First-principles data

r²SCAN-L run on Nb2CN in Cmc21, As substituting for N, 1 in 8 (remark: doubtful: it includes the strain energy of another functional's geometry) finished: substitutional energy = 3.91 eV
LDA run on orthorhombic CaScHf2N4 (110) surface in Imma, 4.6 Å thin film (remark: doubtful: it includes the strain energy of another functional's geometry) finished: surface energy γ = 1.72 J/m2
LDA run on trigonal Co2AlSi2 in P-3m1, Ag_Co center, 1 in every 12 substituted finished: N(E) within ~0.4 eV of E_F = 0.277 states/eV per atom
GGA-PBEsol run on monoclinic Ag3MnF7 (010) surface in Cm, 3.5 Å thin film finished: E_vac − E_CBM = 5.11 eV
SG4 run on rhombohedral AlB3As4 (11-20) surface in R3m, 3.5 Å thin film finished: E_vac − E_CBM = 3.99 eV
r²SCAN run on PdPtGe in P4/nmm, neutral O interstitial, 24-atom cell finished: maximum atomic displacement in the host lattice = 0.706 angstrom
PBEsol+DMFT run on tetragonal CrAu8 in I4/mmm finished: largest screened d-shell local moment in the paramagnetic phase = 4.479 μ_B, largest equal-time local magnetic moment of any d shell = 4.541 μ_B
r²SCAN+rVV10 run on rhombohedral BaCo2P2O8 in R-3 finished: calculated ε(lowest unoccupied) − ε(highest occupied) = 0.000 eV
GGA-PBEsol run on Zr2PdSi2 in P4/mbm, neutral Pd-on-Zr antisite, 40-atom cell, from the pure elements finished: energy of formation = 1.63 eV
HSE run on hexagonal Y2RuIn3 in P63/mmc finished: N(E) within ~0.4 eV of E_F = 0.415 states/eV per atom
PBEsol+DMFT run on cubic MgRhPdZn in F-43m, In_Mg center, 1 in every 8 substituted finished: largest screened d-shell local moment in the paramagnetic phase = 0.036 μ_B, largest equal-time local magnetic moment of any d shell = 0.958 μ_B
PET-MAD-S 1.6 (machine-learned potential) run on orthorhombic BaIr2In5 in Immm finished: arithmetic mean of the Voigt and Reuss shear moduli = 30.28 GPa, Young's modulus E in the Hill approximation = 78.60 GPa, VRH Poisson's ratio = 0.298, longitudinal wave velocity of the polycrystalline aggregate = 3.355 km/s, polycrystalline transverse sound velocity = 1.800 km/s, θ_D from elastic constants = 206.5 K
DD-PBE0 run on Mg5Zn2O7 in Immm, Ca substituting for Mg (site 1 of 3), 20% Ca finished: calculated widest band gap in the vicinity of the Fermi level = 5.666 eV, calculated ε(lowest unoccupied) − ε(highest occupied) = 5.666 eV
HSE run on tetragonal MgV2O4 in I41/amd, Al_Mg center, 1 in every 4 substituted (remark: not the ground state) finished: N(E) within ~0.4 eV of E_F = 0.069 states/eV per atom, spin polarization near E_F = 99.90 %, net spin magnetic moment per cell = 17 μ_B, maximum spin magnetic moment on a single atom = 1.812 μ_B
r²SCAN+D3(BJ) run on triclinic LiCdBO3 (lithium cadmium borate) in P-1, (110) facet, 8.8 Å thin film (remark: doubtful: it includes the strain energy of another functional's geometry) finished: surface energy γ = 1.17 J/m2
vdW-DF3-opt2 run on half-Heusler TiPtGe in F-43m finished: average volume per atom = 17.5 Å^3/atom